Calculated properties

With DFT-HSE06, we obtain for a Li interstitial defect paired with a Li dopant on a Ga site in GaN (charge 0, spin 1/2, about Cs symmetry, nucleus: Ga with 4 N at 1.93 to 1.96 Å, 1.94 Å from the atom with the most spin) (remark: the isotropic part lacks core polarization) an isotropic ⁶⁹Ga hyperfine coupling a of -87.1 MHz and an axial ⁶⁹Ga hyperfine coupling b (A∥ = a + 2b) of -1.48 MHz.
Calculations on a C atom (in C6H12NSi2; bonded to 3 H and Si; C-Si 1.86 Å) of reacted SiMe3(NHSiMe3) (split into C6H12NSi2 (on Ti) and 7 × H (on Ti)) on Ti(0001) (clean surface) (adsorbate coverage of 0.84 per nm²) with RPBE ΔSCF on r2SCAN+rVV10 geometries (remark: its lab check passed, but had no case like this; other products may be lower; the hole is probably overscreened in this small cell; a charge-transfer final state, so the main line may lie higher) yield a core-level C 1s binding energy (from the Fermi level, calibrated to one measured line) of 284.77 eV.
Calculations on the reaction of H3PO4 with Si(OH)2F–OSiH3 (model compound for SiO2) that cleaves the Si–O linkage in aqueous solution (no further explicit waters, etchant at 1 mol/L, associative path) with ωB97M-V/SMD//B3LYP-D4 (remark: this method missed its lab check) yield an electronic energy of the product complex relative to the separated reactants of -22.1 kJ/mol.
With r2SCAN+rVV10 + transition-state theory with a kT/h prefactor, we obtain for an O vacancy near the interface of amorphous Al2O3 on β-Ga2O3(-201) (1.0 Å into the amorphous Al2O3 from interface 2, total charge 0, reaction: the O vacancy + H2 → 2 H on its cations) (remark: one path at one site in one model; not checked against measurements) a log10 of the zero-point-corrected forward rate per second (at 125 °C) of 2.5, a log10 of the zero-point-corrected forward rate per second (at 400 °C) of 7.0, a log10 of the zero-point-corrected reverse rate per second (at 125 °C) of -21.0 and a log10 of the zero-point-corrected reverse rate per second (at 400 °C) of -6.9.